Calculated properties

Pn-3m SiC2N4(110) on Imma Ca3GeO(001) / r2SCAN+rVV10 / work of separation per unit area: 1.05 J/m² / d_min (film–substrate): 2.48 Å / interfacial dipole: 2.12 eV
CsCl-type LiTl (100) with an orthorhombic Pd3Te2 (010) overlayer / r2SCAN+rVV10 / work of separation per unit area: 2.08 J/m² / d_min (film–substrate): 2.51 Å / Φ(film) − Φ(substrate): 1.82 eV